First-principles data

GGA-PBEsol predicts that orthorhombic Pb3SnS4 [Cmmm] has a lattice constant a of 8.292 Å, a lattice constant b of 11.73 Å and a lattice constant c of 4.146 Å.
BEEF-vdW predicts that titanium-site vanadium (next to 4 Al and 8 Ti) in tetragonal Ti5Zn2Al [I4/mmm] (1 out of 20) has a substitution energy of 0.29 eV.